DFT results

Within rev-vdW-DF2//r2SCAN+rVV10, the etch step (*NH)(*O)SiF2 + HCl(g) → (*NH)SiClF2 + *OH (HCl breaking the Si-O back bond; once the site has reacted with 1 HF) on a-Si2N2O with coverages of 1.7 nm⁻² for NH2, 3.4 nm⁻² for OH and 3.4 nm⁻² for NH (at the Si that starts bonded to F at 1.58, F at 1.60, O at 1.62 and N at 1.68 Å, whose 1.62 Å bond breaks, 1.18 nm² cell) (remark: not checked against measurements; one patch of a glass that a learned potential made; one site of one small amorphous model; the surface is metastable, as it has a lower form) is found to have an energy of reaction from isolated reactants to product at the most favorable site sampled of -0.28 eV.
Within PBEsol ΔSCF on r2SCAN+rVV10 geometries, a Si atom (in Cl3Si; bonded to 3 Cl, and to 2 Ru of the surface) of the adsorbed product of the step Si2Cl6 → SiCl3* + SiCl3* (SiCl3 = trichlorosilyl) on Ru(0001) with one hcp-bound O atom per four top-layer Ru atoms (2×2 periodicity) (coverage 0.99 per nm²) (remark: not checked against measurements; the product may have lower forms) is found to have an EB(Si 2p3/2) + Φ(adsorbate-free surface) − EB(Si 2p3/2, Si bonded to 3 Cl and Si in Si2Cl6 gas) of -2.17 eV.
Within DFT-r2SCAN, a free-standing 0.56 nm diameter [2-1-10] nanowire of Al3Cu2 [P-3m1, #164] (7 atoms per repeat, as Al4Cu3, 300 K, current along the wire) (remark: not checked against measurements; very sensitive to the Fermi level) is found to have a conductance in the ballistic limit (Fermi energy shifted by -0.2 eV) of 2.00 G₀, a conductance in the ballistic limit (Fermi energy shifted by -0.1 eV) of 2.14 G₀, a conductance in the ballistic limit (Fermi energy shifted by +0.1 eV) of 1.15 G₀ and a conductance in the ballistic limit (Fermi energy shifted by +0.2 eV) of 1.86 G₀.
layered hexagonal (held flat) Al0.75Sc0.25N with Si on 6.25% of the cation sites and compensating vacancies on 2.08% of the cation sites (clamped to the wurtzite phase's (0001) plane at 0% biaxial strain, one quasi-random Al32Sc12Si3N48 cell) was studied in DFT (LDA) (remark: the same calculation in HSE06 missed its lab check), where its calculated Eg (counting any defect levels) equals 1.72 eV.